When Co substituting for Mo at the MoSi$_2$(110)/Si(111) interface (1.95×10¹⁴ atoms/cm²) is calculated with r²SCAN (remark: an idealized interface; this method failed its lab check), the Schottky barrier height for electrons, φ$_{Bn}$ is 0.07 eV and the Φ$_{Bp}$ is 0.71 eV.
We ran dielectric-dependent PBE0 on GaAs covered by a-Hf$_{0.8}$Si$_{0.2}$O$_2$ (remark: a learned potential made the glass; this method failed its lab check) and found that its theoretical dielectric film band gap (E$_g$) is 6.598 eV.